Task: estimate the r²SCAN molecular dynamics result for the Ga primary knock-on atom (PKA) in gallium nitride (space group P63mc, #186) (wurtzite, coordinated by 4 N, 192-atom supercell at 0 K, recoil direction about 3° from [11-20] and 33° from the direction to a bonded neighbor, impact parameter 0.2 Å with the Ga atom 3.2 Å ahead, single trajectory at a recoil energy of 74 eV) (remark: the pseudopotentials are a few % off in the closest collision).
Answer: distance between the recoiling atom and its original site 651.34 fs into the recoil 0.19 Å